At the r²SCAN level, Pb2BaIF5 [P4/nmm] shows a ΔHf of -2.8 eV per atom.
According to PBE, zinc telluride (ZnTe) [P63/mmc] has a ΔHf of -0.3 eV per atom. As measured, ZnTe (F-43m) has a formation enthalpy of -28.5 kcal/mol (298 K).
At the r2SCANh level, tetragonal MoZnSr2O6 shows a ΔHf of -2.6 eV per atom.
According to r2SCAN+rVV10, VAuCs2S4 [Fddd] has a ΔHf of -1.1 eV per atom.
According to r²SCAN, Na2MnVO4 [Pc] has a ΔHf of -2.2 eV per atom.
At the r2SCAN+rVV10 level, MoCu3Cl6 [R-3] shows a ΔHf of -0.8 eV per atom.
According to r²SCAN, Er5C2N2 [R-3m] has a ΔHf of -1.2 eV per atom.
At the r2SCAN+U level, FeSbO3 [R3m] shows a ΔHf of -1.5 eV per atom.
At the r2SCAN+D4 level, Sb2Te2Se [R-3m] shows a ΔHf of -0.2 eV per atom.
At the HSE06 level, Ag2BaS2 [P-3m1] shows a ΔHf of -1.0 eV per atom.
At the PBE level, InCu4Sc [F-43m] shows a ΔHf of -0.3 eV per atom.
According to r2SCAN+rVV10, AgNaCl2 [P63mc] has a ΔHf of -1.4 eV per atom.
According to r2SCAN+rVV10, Hg2Pb5Br10 [Amm2] has a ΔHf of -0.9 eV per atom.
At the PBEsol level, IrRh3La2Si4 [Ibam] shows a ΔHf of -1.1 eV per atom.
According to r²SCAN, La2Co2I [P63/mmc] has a ΔHf of -0.6 eV per atom.
According to r²SCAN, Cu3Ge3Si5As9 [P2] has a ΔHf of -0.1 eV per atom.
According to PBE, PtSc3O [Pm-3m] has a ΔHf of -1.7 eV per atom.
According to r²SCAN, In3Sr [P63/mmc] has a ΔHf of -0.4 eV per atom.
At the PBE level, CuMnS2 [Pna21] (no spin) shows a ΔHf of -0.3 eV per atom.
According to r²SCAN, InNdLi2 [Fm-3m] has a ΔHf of -0.4 eV per atom.
At the r²SCAN level, KPbO4B [P21/m] shows a ΔHf of -1.8 eV per atom.
At the r²SCAN level, Ti7N3 [R-3m] shows a ΔHf of -1.3 eV per atom.
According to r²SCAN, TiZrAs [I4/mmm] has a ΔHf of -1.1 eV per atom.
According to r²SCAN, V2TiO7 [C2/m] has a ΔHf of -2.7 eV per atom.